First-principles data

Compound & Case & Method & Remark & Result \\
\hline
clean TiN(100) surface & reaction [C5H8O2]H* + RuO4 → [C5H8O2]ORuO2(OH)* at a full inhibitor layer of pivalic acid (bound by tBuCOOH → C5H9O2* + ½ H2; 3.9 per nm²), 1.78 nm² cell, gas at 10 Pa & transition-state theory on optB88-vdW//r2SCAN+rVV10 & not checked against measurements; an unconfirmed saddle; each molecule is taken to wait as the bound ion; its electronic state is in doubt; the adsorbed precursor is ionized, so this holds only at about one per cell; the reference layer relaxed to a lower form; with estimated vibrations & log10 of net reaction events per site per second at 150 °C, disregarding competing reactions -7.1; log10 of net reaction events per site per second at 250 °C, disregarding competing reactions -5.4; log10 of net reaction events per site per second at 350 °C, disregarding competing reactions -5.8 \\
bare ruthenium(0001) & reaction HfCp(NMe2)3 → Hf(C5H5)(NMe2)2* + NMe2* (HfCp(NMe2)3 = (cyclopentadienyl)tris(dimethylamido)hafnium) at a full inhibitor layer of trimethylamine (bound by NMe3 → C3H8N* + ½ H2; 3.2 per nm²), less one molecule per cell,, 1.57 nm² cell, gas at 10 Pa & transition-state theory on r2SCAN+rVV10 & not checked against measurements; an unconfirmed saddle; the inhibitors move aside, over an unknown barrier; the product can fall back, so it assumes a further step that takes 1 s; with estimated vibrations & log10 of net reaction events per site per second at 150 °C, disregarding competing reactions -26.9; log10 of net reaction events per site per second at 250 °C, disregarding competing reactions -25.7; log10 of net reaction events per site per second at 350 °C, disregarding competing reactions -24.8 \\
amorphous WO3 slab with a surface OH density of 4.1 per nm², modeling the native oxide on tungsten & reaction O-H* + MoOF4 → O-MoOF3* + HF, 1.46 nm² cell, gas at 10 Pa & transition-state theory on ωB97M-V//r2SCAN+rVV10 & r2SCAN+rVV10 missed its lab check on sticking probabilities; an unconfirmed saddle; an upper limit; one patch of a glass that a learned potential made; with estimated vibrations & log10 of net reaction events per site per second at 150 °C, disregarding competing reactions 4.1; log10 of net reaction events per site per second at 250 °C, disregarding competing reactions 3.7; log10 of net reaction events per site per second at 350 °C, disregarding competing reactions 3.3; log10 of net reaction events per site per second at 450 °C, disregarding competing reactions 3.0 \\
OH-terminated amorphous Al2O3 (7.2 OH nm⁻²) & reaction O-H* + TiCl4 → O-TiCl3* + HCl, 1.11 nm² cell, gas at 10 Pa & transition-state theory on HSE06-D3(BJ)//r2SCAN+rVV10 & r2SCAN+rVV10 missed its lab check on sticking probabilities; one patch of a glass that a learned potential made; other bonds change too; the slab has a lower form; with estimated vibrations & log10 of net reaction events per site per second at 150 °C, disregarding competing reactions 4.3; log10 of net reaction events per site per second at 250 °C, disregarding competing reactions 4.2; log10 of net reaction events per site per second at 350 °C, disregarding competing reactions 4.2; log10 of net reaction events per site per second at 450 °C, disregarding competing reactions 4.2 \\